phi-AgIn2 in I4/mcm
functional: PBEsol
density of states N(E) averaged over approximately EF ± 0.2 eV: 0.389 states/eV per atom

tetragonal Ce2Pt4ZnSn3 in No. 115, under biaxial strain of -2.25% in the (110) plane, other dimensions fixed
functional: SOGGA11
density of states N(E) averaged over approximately EF ± 0.2 eV: 1.851 states/eV per atom
spin polarization P close to the Fermi level: 53.21 %
highest spin magnetic moment among all atomic sites: 0.537 μ_B